DFT results

formula	space group	theory	m_e* [m₀]
LiMgAs (lithium magnesium arsenide)	Pnma	r2SCAN meta-GGA	0.30